Simulation summary

a shorted capacitor of wurtzite Al0.67Sc0.33N (0001) between Ti-ended TiN(111) electrodes, 8 cation planes thick, ordered alloy with zigzag chains of the rarer cation, rock-salt TiN strained to fit the film, single domain, with In in place of all the outermost cations at its top interface, polarized toward the top interface; r²SCAN+rVV10 (remark: not checked against measurements); average out-of-plane polar cation–anion displacement in the bulk 0.50 angstrom
shorted thin-film capacitor of wurtzite-structured Ga<sub>0.67</sub>Sc<sub>0.33</sub>N(0001) with Hf-terminated HfN(111) as top and bottom electrodes, monodomain ordered-alloy slab of 8 cation planes, minority cations forming zigzag chains, NaCl-structure HfN strained to be commensurate with the slab; r²SCAN+rVV10 (remark: not checked against measurements); average out-of-plane polar cation–anion displacement in the bulk 0.58 angstrom